First-principles data

compound	space group	system	method	result
Al₃GaN₄	-	atomically thin sheet	PET-OMat-S (machine-learned potential)	ω_max(Γ) of the simulation cell 868.1 1/cm
B₄PN₃	-	atomically thin sheet	MACE-MPA-0 (machine-learned potential)	ω_max(Γ) of the simulation cell 896.9 1/cm
BaSrHfTiO₆	Cm	-	MACE-MPA-0 (machine-learned potential)	ω_max(Γ) of the simulation cell 779.6 1/cm; ΔE_mix vs. Imm2 BaSrTi₂O₆ and Imm2 BaSrHf₂O₆ 9.984 meV atom⁻¹
Cs₂CdHgCl₆	Fm-3m	-	GGA-PBE	ω_max(Γ) of the simulation cell 257.3 1/cm
Sc₂InGa₂N₅	Imm2	-	SevenNet-0 (machine-learned potential)	ω_max(Γ) of the simulation cell 559.8 1/cm
Cs₂LiAgCl₄	P4mm	-	SevenNet-0 (machine-learned potential)	ω_max(Γ) of the simulation cell 341.5 1/cm
Ge2TiSiN4O2	P1	-	GGA-PBEsol	ω_max(Γ) of the simulation cell 970.9 1/cm; ΔE_mix vs. P21 GeSiN₂O and P21 GeTiN₂O 16.93 meV atom⁻¹
A15 niobium-germanium	Pm-3n	-	GGA-PBE	ω_max(Γ) of the simulation cell 194.7 1/cm